DFT results

double perovskite calcium magnesium tungstate by MPB, on r2SCAN with the gap of HSE06 → minimum waveguide pitch (two guides, λ = 633 nm) 1047 nm
monoclinic TaBiBa2O6 (space group C2/m, monoclinic) by MPB, on r2SCAN with the gap of HSE06 → minimum waveguide pitch (two guides, λ = 633 nm) 880 nm
orthorhombic TaKB2O6 (space group Pmn2_1, orthorhombic) by MPB, on r2SCAN with the gap of HSE06 → minimum waveguide pitch (two guides, λ = 633 nm) 1739 nm
Ba3SrZn2W2O12 (space group R3m) by MPB, on r2SCAN with the gap of HSE06 → minimum waveguide pitch (two guides, λ = 633 nm) 982 nm